HF$_2$⁻ cleavage of Si-C in Si(OH)$_3$-CH$_2$F(aq), a cluster model of a low-κ film as made or after plasma, 3 added explicit waters, c(etchant) = 1 mol/L, along the associative path; DLPNO-CCSD(T)/CBS//B3LYP-D4 plus ωB97M-V/SMD solvation (remark: this method missed its lab check; the change with temperature is unreliable; B3LYP-D4 and ωB97M-V disagree, so the saddle may be misplaced); log₁₀(k$_{TST}$/s⁻¹) per bond (80 °C, [etchant] = 1 M) -8.5
reaction in which HO$_2$⁻ in water oxidizes the silicon–silicon bond of the Si model cluster Si(SiH$_3$)F$_2$-SiH$_3$, microsolvated by 2 additional H2O, c(etchant) = 1 mol/L, oxidation in multiple steps; r2SCAN-D4/SMD//B3LYP-D4 (remark: this method missed its lab check; the change with temperature is unreliable); log₁₀(k$_{TST}$/s⁻¹) per bond (80 °C, [etchant] = 1 M) 8.1
aqueous reaction of HF$_2$⁻ and NH$_4$⁺ with Si(NH$_2$)$_2$(OH)-N(SiH$_3$)$_2$ (a model cluster for Si3N4) that breaks the Si–N bond, associative route in 1 M pre-associated etchant with 3 extra explicit solvent waters; LC-ωPBE-D3(BJ)/SMD//B3LYP-D4 (remark: this method missed its lab check; the change with temperature is unreliable; probably overstates the barrier, as another protonated group would leave first; another path, with a much lower barrier, may be taken instead; ωB97M-V's Si-N barriers are far below those from measured etch rates); log10 k (Eyring, per bond, k in s⁻¹, 80 °C, 1 M preassociated etchant) 0.8
aqueous oxidation of the Si-Si bond of Si(NH2)3-SiH3 (a cluster model of silicon-rich nitride) by H2O2, microsolvated by 3 additional H2O, c(etchant) = 1 mol/L, oxidation in multiple steps; DLPNO-CCSD(T)/CBS//B3LYP-D4 plus ωB97M-V/SMD solvation (remark: this method missed its lab check; the change with temperature is unreliable); log₁₀(k$_{TST}$/s⁻¹) per bond (80 °C, [etchant] = 1 M) 3.0
Si-H oxidation of SiF$_3$-H by H$_2$SO$_5$(aq), stepwise oxidation mechanism, with 3 additional explicit waters, etchant as a preformed complex at 1 M; ωB97M-V/C-PCM//B3LYP-D4 (remark: this method missed its lab check; the change with temperature is unreliable); log10 k (Eyring, per bond, k in s⁻¹, 80 °C, 1 M preassociated etchant) -5.9; log10 k (Eyring, per bond, k in s⁻¹, 130 °C, 1 M preassociated etchant) -4.7
Si–Ge bond cleavage in SiH$_2$(OH)-Ge(SiH$_3$)$_3$ (a cluster model of SiGe) by F⁻ in aqueous solution, 3 added explicit waters, c(etchant) = 1 mol/L, along the associative path; PBE0-D3(BJ)/SMD//B3LYP-D4 (remark: this method missed its lab check; the change with temperature is unreliable; ωB97M-V's barriers for Ge and SiGe are far above those from measured etch rates); log₁₀(k$_{TST}$/s⁻¹) per bond (80 °C, [etchant] = 1 M) 5.4
SiH(SiH$_3$)$_2$-H + F⁻ (aqueous Si-H cleavage, Si cluster model), 6 added explicit waters, c(etchant) = 1 mol/L, along the associative path; r2SCAN-D4/SMD//B3LYP-D4 (remark: this method missed its lab check; the change with temperature is unreliable); log₁₀(k$_{TST}$/s⁻¹) per bond (80 °C, [etchant] = 1 M) -2.6
aqueous-phase scission of the Si-C linkage by F⁻ in the Si(CH$_3$)(OH)$_2$-CH$_3$ cluster representing a low-κ organosilicate dielectric, 3 added explicit waters, c(etchant) = 1 mol/L, along the associative path; LC-ωPBE-D3(BJ)/SMD//B3LYP-D4 (remark: this method missed its lab check; the change with temperature is unreliable); log₁₀(k$_{TST}$/s⁻¹) per bond (80 °C, [etchant] = 1 M) -15.9
neutral Si–O bond hydrolysis in Si(OH)$_2$F–OSi(OH)$_3$ (SiO$_2$ cluster model) in water, 1 further explicit water, in pure water, associative path; r2SCAN-D4/SMD//B3LYP-D4 (remark: this method missed its lab check; the change with temperature is unreliable); log10 of the Eyring rate constant per bond (s⁻¹) in pure water at 80 °C 1.6; log10 of the Eyring rate constant per bond (s⁻¹) in pure water at 160 °C 1.9
aqueous cleavage of the Si-O bond of Si(OH)3-OPO(OH)2 (a cluster model of phosphosilicate glass) by OH⁻ with N(CH3)4⁺, associative route in 1 M pre-associated etchant with 3 extra explicit solvent waters; ωB97M-V/C-PCM//B3LYP-D4 (remark: this method missed its lab check; the change with temperature is unreliable); log10 k (Eyring, per bond, k in s⁻¹, 80 °C, 1 M preassociated etchant) 4.5
cleavage of the Ga–P bond by H$_3$PO$_4$ in water for the Ga(OH)$_2$(H$_2$O)-PH$_2$ cluster model of GaP, no extra explicit waters, [etchant] = 1 mol/L, route where the incoming group first coordinates the metal; ωB97M-V/C-PCM//B3LYP-D4 (remark: this method missed its lab check; the change with temperature is unreliable; the metal has fewer neighbors than in many solids, so may react far more easily than its film; the metal may hold too few waters; ωB97M-V's barriers on metals are below measured ones); log₁₀(k$_{TST}$/s⁻¹) per bond (80 °C, [etchant] = 1 M) 4.5; log₁₀(k$_{TST}$/s⁻¹) per bond (160 °C, [etchant] = 1 M) 6.1
breaking of the boron–oxygen bond of BF$_2$–OSi(OH)$_3$, a molecular model of borosilicate glass, by H$_3$PO$_4$ together with the H$_3$O⁺ ion in water, associative route in 1 M pre-associated etchant with 3 extra explicit solvent waters; PBE0-D3(BJ)/SMD//B3LYP-D4 (remark: this method missed its lab check; the change with temperature is unreliable); log10 k (Eyring, per bond, k in s⁻¹, 80 °C, 1 M preassociated etchant) 5.0; log10 k (Eyring, per bond, k in s⁻¹, 160 °C, 1 M preassociated etchant) 4.9
the aqueous cleavage of the Si-O bond of Si(OH)3-OAl(OH)2(H2O) (a cluster model of a silicate of Al) by water (helped by H3PO4), 3 further explicit waters, etchant at 1 mol/L, associative path; PBE0-D3(BJ)/SMD//B3LYP-D4 (remark: this method missed its lab check; the change with temperature is unreliable; the metal has fewer neighbors than in many solids, so may react far more easily than its film; the metal may hold too few waters; forms with a further bridge, which can be much lower, were left out); log₁₀(k$_{TST}$/s⁻¹) per bond (80 °C, [etchant] = 1 M) 2.3; log₁₀(k$_{TST}$/s⁻¹) per bond (160 °C, [etchant] = 1 M) 3.5
cleavage of the Si-N bond in Si(OH)3-NHSi(OH)3 (Si3N4 cluster model) by aqueous HF in the presence of HCl, associative mechanism, 3 additional explicit waters, preformed etchant complex at 1 mol/L; r2SCAN-D4/SMD//B3LYP-D4 (remark: this method missed its lab check; the change with temperature is unreliable; ωB97M-V's Si-N barriers are far below those from measured etch rates); log10 k (Eyring, per bond, k in s⁻¹, 80 °C, 1 M preassociated etchant) 9.9
aqueous-phase F⁻-induced B–O cleavage of the borosilicate glass model B(OH)$_2$–OSi(OH)$_3$, +1 explicit H2O, [etchant] = 1 M, associative route; DLPNO-CCSD(T)/CBS//B3LYP-D4 plus ωB97M-V/SMD solvation (remark: this method missed its lab check; the change with temperature is unreliable; with so few waters the barrier may be far off); log₁₀(k$_{TST}$/s⁻¹) per bond (80 °C, [etchant] = 1 M) 1.2
cleavage by aqueous HF of the Zr–N bond in a ZrF$_3$-NH$_2$ cluster modeling the oxidized surface of zirconium nitride, with 3 extra explicit water molecules and 1 M etchant, route where the new group first attaches to the metal; DLPNO-CCSD(T)/CBS//B3LYP-D4 plus ωB97M-V/SMD solvation (remark: this method missed its lab check; the change with temperature is unreliable; the metal has fewer neighbors than in many solids, so may react far more easily than its film; the metal may hold too few waters; ωB97M-V's barriers on metals are below measured ones); log₁₀(k$_{TST}$/s⁻¹) per bond (80 °C, [etchant] = 1 M) 6.3